We ran transition-state theory on rev-vdW-DF2//r2SCAN+rVV10 on the reaction Hf(NMe2)4 → Hf(NMe2)3* + NMe2* (Hf(NMe2)4 = tetrakis(dimethylamido)hafnium) at a full inhibitor layer of butyltrihydroxysilane (bound by Si(nBu)(OH)3 → SiC4H11O3* + ½ H2; 5.4 per nm²), less one molecule per cell, on clean Cu(111) surface (supercell area 1.48 nm², p_gas = 10 Pa) (remark: not checked against measurements; a surface atom is drawn up, over an unknown barrier; from a constrained structure, not a true saddle; the final products' energy is unknown; the inhibitors move aside, over an unknown barrier; the reference layer relaxed to a lower form; with estimated vibrations) and found that its log10 of the net rate per site in s⁻¹ at 150 °C, for this reaction in the absence of competing ones is -47.3, its log10 of the net rate per site in s⁻¹ at 250 °C, for this reaction in the absence of competing ones is -39.3 and its log10 of the net rate per site in s⁻¹ at 350 °C, for this reaction in the absence of competing ones is -33.8.
When tricarbonyl(trimethylenemethane)ruthenium adsorbed on a full inhibitor layer of diethyl sulfide (bound by Et2S → C2H5S* + C2H5*; 2.2 per nm²), less one molecule per cell, on bare TiN(100) (1.78 nm² cell) is calculated with r2SCAN+rVV10, the shortest O–Ti distance between the molecule and the surface (O in the molecule, Ti in the surface) is 2.36 Å, the precursor Ru height relative to the top of the undisturbed layer (highest heavy atom) is 1.1 Å and the adsorbate net charge from Bader analysis is -0.06 e.
We ran rev-vdW-DF2//r2SCAN+rVV10 on the reaction Ru(dmpd)* + H2 → RuH* + Hdmpd on methylated amorphous SiO2 (a model of SiOCH), with 2.8 Si-CH3 and 1.4 OH per nm², carrying the product of O-H* + Ru(dmpd)2 → O-Ru(dmpd)* + Hdmpd (1.45 nm² cell) (remark: not checked against measurements; one patch of a glass that a learned potential made; the precursor's own reaction is doubtful; the slab may have a lower form) and found that its reaction energy to the adsorbed products, relative to the separated reactants is -0.29 eV, its ΔE_rxn (separated reactants → separated products) is 3.36 eV, its E(separated products) − E(separated reactants), with the surface annealed is 2.95 eV and its product desorption energy is 3.65 eV.
We ran transition-state theory on optB88-vdW//r2SCAN+rVV10 on the reaction Ru(acac)2(CO)2 → C12H13O6Ru* + H* (by C-H scission; Ru(acac)2(CO)2 = bis(acetylacetonato)dicarbonylruthenium) on clean Pt(111) surface (supercell area 1.67 nm², p_gas = 10 Pa) (remark: r2SCAN+rVV10 missed its lab check on sticking probabilities; the adsorbed molecule has a nearly broken bond) and found that its Arrhenius Ea of the reaction from the adsorbed state at 250 °C is 0.84 eV and its log10 of the rate constant from the adsorbed state in s⁻¹ at 250 °C is 4.6.
We ran r2SCAN+rVV10 on the reaction MoO2Cl2 → MoO2Cl(H)* + Cl* (addition of the surface's O-H to its oxo ligand, with what it took from the surface in brackets, in which further bonds part too) on aminated m-HfO₂(001) with 3.8 bridging NH₂/nm² and 3.8 bridging OH/nm² (1.06 nm² of surface per supercell) (remark: the saddle may be that of another motion; the slab has a lower form) and found that its Bader net atomic charge of the reacting H at the saddle point is 0.61 e and its Bader net atomic charge of the reacting Mo at the saddle point is 2.64 e.
When the reaction C4H12NSi* → CH3* + C3H9NSi* at a full inhibitor layer of bis(dimethylamino)dimethylsilane (bound by SiMe2(NMe2)2 → SiC4H12N* + C2H6N*; 1.3 per nm²) on clean W(110) surface (1.48 nm² of surface per supercell) is calculated with rev-vdW-DF2//r2SCAN+rVV10 (remark: r2SCAN+rVV10 missed its lab check on layers' densities and losses; the products may lie far above their lowest places), the energy of reaction to the adsorbed products is 0.46 eV.
We ran r2SCAN+rVV10 on the reaction [C9H21NO3Si]H* + Hf(NMe2)4 → [C9H21NO3Si]Hf(NMe2)3* + HNMe2 (Hf(NMe2)4 = tetrakis(dimethylamido)hafnium) at a full inhibitor layer of (3-aminopropyl)triethoxysilane (bound by APTES → SiC9H22NO3* + H*; 1.7 per nm²), less one molecule per cell, on amorphous Si3N4 with 4.3 NH2 and 4.3 NH per nm² (1.16 nm² cell) (remark: one patch of a glass that a learned potential made; the slab has a lower form) and found that its shorter reacting H-N distance at the transition state is 1.28 Å, its transition-state H-N distance of the reacting pairs, longer of the two is 1.35 Å, its shorter reacting Hf-N distance at the transition state is 2.22 Å and its transition-state Hf-N distance of the reacting pairs, longer of the two is 2.53 Å.
We ran transition-state theory on optB88-vdW//r2SCAN+rVV10 on the reaction Ru(acac)3 → Ru(acac)2* + acac* (Ru(acac)3 = tris(acetylacetonato)ruthenium) at a full inhibitor layer of butanethiol (bound by BuSH → C4H9S* + ½ H2; 5.7 per nm²), less one molecule per cell, on clean Ru(0001) surface (supercell area 1.57 nm², p_gas = 10 Pa) (remark: not checked against measurements; a structure isn't fully relaxed; a surface atom is drawn up, over an unknown barrier; from a constrained structure, not a true saddle; with estimated vibrations) and found that its log10 of the rate constant from the adsorbed state in s⁻¹ at 250 °C is -49.5.
When the reaction C2H3O2* + H2O → AcOH + OH* at a full inhibitor layer of acetic acid (bound by AcOH + OH* → C2H3O2* + H2O; 4.1 per nm²) on amorphous MoO3 with 4.1 OH per nm² (a model of molybdenum's native oxide) (1.46 nm² cell) is calculated with ωB97M-V//r2SCAN+rVV10 (remark: r2SCAN+rVV10 missed its lab check on layers' densities and losses; from a constrained structure, not a true saddle; one patch of a glass that a learned potential made), the Ea from the adsorbed state is 0.61 eV and the apparent activation energy relative to the separated reactants is 0.18 eV.
We ran transition-state theory on r2SCAN+rVV10 on the reaction Ru(dmpd)* + H2 → RuH* + Hdmpd on amorphous WO3 with 4.1 OH per nm² (a model of tungsten's native oxide), carrying the product of O-H* + Ru(dmpd)2 → O-Ru(dmpd)* + Hdmpd (supercell area 1.46 nm², p_gas = 10 Pa) (remark: not checked against measurements; one patch of a glass that a learned potential made; the precursor's own reaction is doubtful) and found that its Arrhenius Ea of the reaction from the adsorbed state at 250 °C is 0.34 eV, its log10 of the frequency factor for reaction of the adsorbed molecule in s⁻¹ at 250 °C is 12.7, its log10 of the rate constant from the adsorbed state in s⁻¹ at 250 °C is 9.5, its log10(k_rev/s⁻¹) at 250 °C is 11.9 and its log10 of the forward rate per site in s⁻¹ at 250 °C, ignoring the reverse reaction is 3.4.
When H2 adsorbed on amorphous Al2O3 with 7.2 OH per nm², carrying the product of Mo(MeCp)(CO)2(NO) → Mo(MeCp)(CO)(NO)* + CO (1.11 nm² of surface per supercell) is calculated with ωB97M-V//r2SCAN+rVV10 (remark: not checked against measurements; one patch of a glass that a learned potential made; the slab has a lower form), the non-dissociative adsorption energy (negative if bound) is -0.14 eV.
When the reaction ZnEt2 → ZnEt* + Et* (ZnEt2 = diethylzinc) at a full inhibitor layer of butanethiol (bound by BuSH → C4H9S* + ½ H2; 5.9 per nm²), less one molecule per cell, on bare Mo(110) (1.54 nm² cell) is calculated with r2SCAN+rVV10, the reacting Zn–C bond distance at the saddle point is 2.58 Å, the reacting Zn–Mo bond distance at the saddle point is 2.69 Å and the reacting C–Mo bond distance at the saddle point is 2.33 Å.
We ran transition-state theory on ωB97M-V//r2SCAN+rVV10 on methoxo(methyl)bis(methylcyclopentadienyl)hafnium adsorbed on OH-terminated 4H-SiC(0001) (one OH per surface Si atom) (supercell area 0.98 nm², p_gas = 10 Pa) (remark: not checked against measurements; on the hexagonally stacked one of this polytype's two terraces) and found that its log10 of the equilibrium site occupancy (fraction of sites) by the intact molecule at 250 °C, neglecting reactions is -6.7.
When the reaction MoO2Cl2 → MoO2Cl* + Cl* at a full inhibitor layer of bis(dimethylamino)dimethylsilane (bound by SiMe2(NMe2)2 → SiC4H12N* + C2H6N*; 1.3 per nm²), less one molecule per cell, on bare cubic TaN(100), distorted (1.54 nm² of surface per supercell) is calculated with r2SCAN+rVV10 (remark: not checked against measurements; the ideal slab's distortion is peculiar to this cell), the Ea from the adsorbed state is 0.43 eV.
We ran HSE06-D3(BJ)//r2SCAN+rVV10 on the reaction MoOCl(μ-O)* + H2 → MoHO(μ-O)* + HCl on Si(100)-(2×1), with one H on each dimer atom, carrying the product of Si-H* + MoO2Cl2 → Si-MoO2Cl* + HCl (with one of its O inserted into a bond of the surface) (1.18 nm² of surface per supercell) (remark: not checked against measurements; the precursor's own reaction is doubtful) and found that its product desorption energy is 0.55 eV.
When the initial uptake of tetrakis(ethylmethylamido)hafnium with no inhibitor on (2×1)-reconstructed Si(100) with each dimer atom capped by a single Cl compared with amorphous SiO₂ bearing 4.1 OH/nm² (precursor supplied at 10 Pa) is calculated with transition-state theory on r2SCAN+rVV10 (no better than guessing on published processes) (remark: this method missed its lab check on sticking probabilities; first steps on ideal surfaces, not a film's selectivity; one patch of a glass that a learned potential made; the limits are for a further step that takes 1 s or no time; the slab has a lower form; this approach missed its lab check on selectivity; uptake on Cl-terminated Si is rough; uptake on SiO2 may be too high), the decadic logarithm of the rate of uptake on Cl-terminated Si normalised to that on SiO₂ (lower bound, 150 °C) is -42.1, the decadic logarithm of the rate of uptake on Cl-terminated Si normalised to that on SiO₂ (lower bound, 250 °C) is -38.4, the decadic logarithm of the rate of uptake on Cl-terminated Si normalised to that on SiO₂ (lower bound, 350 °C) is -36.0, the log10 uptake rate ratio (Cl-terminated Si/SiO₂, 150 °C, upper bound) is -17.3, the log10 uptake rate ratio (Cl-terminated Si/SiO₂, 250 °C, upper bound) is -15.7 and the log10 uptake rate ratio (Cl-terminated Si/SiO₂, 350 °C, upper bound) is -14.6.
When the reaction HfCl4 → HfCl3* + Cl* at a full inhibitor layer of (dimethylamino)trimethylsilane (bound by SiMe3(NMe2) + H* → SiC3H9* + C2H7N; 2.8 per nm²) on hydroxylated w-ZnO(0001) with 5.6 bridging OH nm⁻² (1.44 nm² of surface per supercell) is calculated with rev-vdW-DF2//r2SCAN+rVV10 (remark: not checked against measurements; the polar slab has an unscreened field), the apparent activation energy relative to the separated reactants is 0.98 eV and the Ea from the adsorbed state is 1.27 eV.
When MoO2Cl2 adsorbed on a full inhibitor layer of butanethiol (bound by BuSH + OH* → C4H9S* + H2O; 5.8 per nm²) on hydroxylated hexagonal La2O3(0001), with 10.0 OH per nm² (1.20 nm² cell) is calculated with r2SCAN+rVV10 (remark: not checked against measurements; the slab has a lower form; the surface has many forms, and lower ones may exist), the non-dissociative adsorption energy (negative if bound) is -0.32 eV.
When the initial uptake of bis(cyclopentadienyl)ruthenium with no inhibitor on Mo(110), with half a layer of O in threefold hollows (2×1) versus amorphous SiO2 with 4.1 OH per nm² (precursor at 10 Pa) is calculated with transition-state theory on rev-vdW-DF2//r2SCAN+rVV10 (no better than guessing on published processes) (remark: this method missed its lab check on sticking probabilities; first steps on ideal surfaces, not a film's selectivity; one patch of a glass that a learned potential made; the limits are for a further step that takes 1 s or no time; the slab has a lower form; this approach missed its lab check on selectivity; uptake on O-covered Mo may be too high), the lower bound of the common logarithm of the ratio of the uptake rate on O-covered Mo to that on SiO₂ at 150 °C is 13.4, the lower bound of the common logarithm of the ratio of the uptake rate on O-covered Mo to that on SiO₂ at 250 °C is 10.0, the lower bound of the common logarithm of the ratio of the uptake rate on O-covered Mo to that on SiO₂ at 350 °C is 7.7, the upper limit of the log₁₀ uptake-rate ratio, O-covered Mo to SiO₂, at 150 °C is 15.0, the upper limit of the log₁₀ uptake-rate ratio, O-covered Mo to SiO₂, at 250 °C is 11.3 and the upper limit of the log₁₀ uptake-rate ratio, O-covered Mo to SiO₂, at 350 °C is 8.8.